DFT results

PBE+D3(BJ) run on NbMoS4 (Pmma) finished: lattice constant a = 11.86 Å, lattice constant b = 3.230 Å, lattice constant c = 5.603 Å
PBEsol run on MoCr3B4 (Amm2) finished: lattice constant a = 5.890 Å, lattice constant b = 2.969 Å, lattice constant c = 7.962 Å